Simulation summary

Formula; Space group; Case; Theory; Result
ReS₄V; -; sheet, uniaxial Δa/a0 = +3%, with a the shortest lattice vector; PBE; "strain energy 8.629 meV/atom; uniaxial stress as force per unit width (positive for tension) 3.276 N/m"
LiSi2N3; Cmc21; +3.38% shear strain between [100] and [001]; PBE+D3(BJ); "strain energy 3.621 meV/atom; shear stress τ 3.558 GPa"
CaTi4P6O24; R-3; +2.25% uniaxial strain along [0001], other dimensions held; PET-OMAD-S (machine-learned potential); "strain energy 2.989 meV/atom; uniaxial stress (tension positive) 3.245 GPa"
Nb; Im-3m; +1.5% biaxial strain in the (001) plane, other dimensions held; GFN1-xTB (tight binding); "strain energy 6.268 meV/atom; mean in-plane normal stress in the tension-positive convention 3.057 GPa"
Br₂ClCsPb; P4/mmm, #123; [100] axis strained uniaxially by -1.5%; PET-OMAD-S (machine-learned potential); "strain energy 1.493 meV/atom; uniaxial stress (tension positive) -0.841 GPa"
GaInSb₂; P3m1, #156; under biaxial strain of -3.6% in the (10-10) plane, other dimensions fixed; LDA; "strain energy 33.03 meV/atom; mean in-plane normal stress in the tension-positive convention -5.157 GPa"
CdTe₂Zn; P-4m2, #115; [001] axis strained uniaxially by -0.8%; Stillinger-Weber (force field); "strain energy 0.273 meV/atom; uniaxial stress (tension positive) -0.349 GPa"
Ca4Mg7Zn; Amm2; +2% biaxial strain in the (001) plane, other dimensions held; MACE-MPA-0 (machine-learned potential); "strain energy 4.821 meV/atom; mean in-plane normal stress in the tension-positive convention 1.355 GPa"